DFT results

- Hf2Ir3 [I4/mmm]: rSCAN DOS near EF (about ±0.4 eV) 0.712 states/eV per atom
- tetragonal yttrium dicarbide: DFT (r2SCAN) DOS near EF (about ±0.4 eV) 0.238 states/eV per atom
- LaCuSi [P63/mmc]: optB88-vdW DOS near EF (about ±0.4 eV) 0.615 states/eV per atom
- CaNiPdGeSi [Pma2], superlattice with a 2 + 2 repeat: hybrid DFT (HSE06) enthalpy of formation -0.68 eV atom⁻¹
- AlGaTeSSe [Cc], superlattice with a 1 + 1 repeat: PET-OMAD-S (machine-learned potential) isotropic shear modulus μ (Hill approximation) 14.29 GPa, Young's modulus (Voigt–Reuss–Hill average) 35.59 GPa, Γ-point frequency of the computational cell's topmost phonon branch 444.8 cm⁻¹, Poisson's ratio νH in the Hill approximation 0.246, longitudinal sound speed in the polycrystalline material 3.271 km s⁻¹, polycrystalline transverse sound velocity 1.899 km s⁻¹
- SrRhNiBiSb [P4/nmm], superlattice with a 1 + 1 repeat: DFT (PBEsol) atomic volume 21.7 Å3/atom
- MgCdTe2 [P-6m2], superlattice with a 2 + 2 repeat: DFT (PBEsol) DOS near EF (about ±0.4 eV) 0.184 states/eV per atom
- Mo3Cd [Pm-3n]: DFT (r2SCAN) atomic volume 16.3 Å3/atom